Simulation summary

Formula & Space group & Case & experimental value & Method & Remark & Result \\
\hline
Rh2Be2Zn & P4/mbm & - & - & r2SCAN & - & enthalpy of formation -0.61 eV/atom \\
magnesium indium telluride & R-3m, no. 166 & - & - & HSE06 & - & theoretical direct band gap 0.92 eV; theoretical band-gap energy (incl. SOC) 0.65 eV \\
Bi3SnPd12 & P4/mmm, no. 123 & (113) surface & - & r2SCAN & - & E_surf 0.99 J m⁻² \\
Al4Ni2Sc3 & P-6, no. 174 & - & - & r2SCAN & - & magnetic moment 0.00 μ_B/atom \\
cadmium diarsenide & I4122, no. 98 & - & density 5.8 g/cm³ (directly measured) & HSE06 & - & theoretical direct band gap 1.50 eV; crystal density 5.69 g cm⁻³; E_compound − E_competing phases 6 meV per atom \\
InLa2O2 & I4/mmm, no. 139 & - & - & r2SCAN & - & maximum local magnetic moment 0.65 μ_B; magnetisation μ0M 0.00 T; ferromagnetic stabilization energy relative to the lowest competing magnetic order -32 meV per magnetic atom \\
Co2ScB2 & I4/mmm, no. 139 & - & - & r2SCAN & - & bulk modulus B0 184 GPa \\
Ca5Si2N6 & C2/c, no. 15 & - & - & HSE06 & - & theoretical direct band gap 3.60 eV \\
Ag2BaSiS4 & I222, no. 23 & - & - & r2SCAN & - & hydrogenic acceptor binding energy 67.0 meV; acceptor Bohr radius 10.0 angstrom; hydrogenic donor binding energy 39.2 meV; aB* of a hydrogen-like donor 16.8 angstrom; static relative permittivity εr screening a point charge 11.0 \\
Sc5Se3 & Pnma, no. 62 & - & - & r2SCAN & - & elastic shear modulus 32 GPa; Young modulus 85 GPa \\
Pd2AgBi & Fm-3m & (211) surface & - & r2SCAN & - & WF 4.42 eV \\
Al5Rh3 & Cmmm, no. 65 & - & - & r2SCAN & - & spin polarization P of the electric current (P < 0 for minority spin) 0.00 %; smallest principal value of the plasma frequency tensor 3.95 eV; max. eigenvalue of the ωp tensor 5.38 eV; resistivity–mean free path product 14.4 10⁻¹⁶ Ω m²; resistivity × electron MFP, best axis 11.2 10⁻¹⁶ Ω m²; ρλ figure of merit along the least favorable axis 18.4 10⁻¹⁶ Ω m² \\
monoclinic double perovskite TaDySr2O6 & - & - & - & r2SCAN & - & enthalpy of formation -3.48 eV/atom \\
InAsTe3 & P21/c, no. 14 & - & - & r2SCAN+rVV10 & - & crystal density 5.51 g cm⁻³; E_compound − E_competing phases 142 meV per atom; cohesive energy 2.72 eV/atom \\
Sc6MoO12 & R-3 & - & - & r2SCAN & - & mean atomic volume 11.3 Å³ per atom \\
FeV2Ge & Ama2, no. 40 & (031) surface & - & r2SCAN & - & E_surf 2.26 J m⁻² \\
Sc5CN4 & I4/m, no. 87 & - & - & r2SCAN+rVV10 & - & mean atomic volume 11.6 Å³ per atom \\
AlCo2Y2 & Immm, no. 71 & - & - & PBEsol & - & bulk modulus B0 103 GPa \\
AlCr3C2 & P63/mmc, no. 194 & (10-10) surface & - & r2SCAN & on (10−10), with the saddle 0.16 eV below the gas & kinetic barrier to dissociative adsorption of H2 gas with the r2SCAN meta-GGA 0 eV \\
W8Ti7HfTl8O40F8 & Cm, no. 8 & - & - & r2SCANh & - & mean atomic volume 15.2 Å³ per atom \\
GaNb5Sb2 & I4/mcm, no. 140 & (210) surface & - & r2SCAN & - & WF 3.85 eV \\
In3Zr10Sb3 & P-62m, no. 189 & - & - & r2SCAN+rVV10 & - & magnetic moment 0.00 μ_B/atom \\
Ge3As2P & C2/m & - & - & rev-vdW-DF2 & - & magnetic moment 0.00 μ_B/atom \\
RhBaKH6 & F-43m, no. 216 & - & - & r2SCAN & - & mean atomic volume 14.3 Å³ per atom \\
NbMoO4 & Cmmm & - & - & r2SCAN+U+rVV10, without spin-orbit coupling, averaged at 300 K, over all directions & - & direction-averaged hole mass 1.94 m0 \\
ZnCu2SiTeSe3 & Cm, no. 8 & - & - & r2SCAN+rVV10 & - & magnetic moment 0.00 μ_B/atom \\
Ir4Fe3 & I4/mmm, no. 139 & (107) surface & - & r2SCAN & - & DFT-r2SCAN adsorption energy of atomic fluorine -1.224 eV \\
Ruddlesden–Popper Sn2Ba3O7 & - & - & - & a search for surface states (r2SCAN) & - & theoretical extent of unoccupied surface states into the band gap 0.00 eV; theoretical extent of occupied surface states into the band gap 0.11 eV; theoretical energy range of the band gap covered by surface states 0.11 eV \\
stannite-type CdCu2SiTe4 & - & - & - & r2SCAN & - & minimum site-exchange energy of two unlike atoms 0.32 eV \\
NiMn3Hf2 & R-3m, no. 166 & (11-23) surface & - & r2SCAN & - & WF 3.99 eV \\
CoHf5Sb2 & I4/mcm, no. 140 & - & - & r2SCAN & - & mean atomic volume 20.4 Å³ per atom \\
LaMgH5 & Cmcm & - & - & r2SCAN & - & enthalpy of formation -0.48 eV/atom \\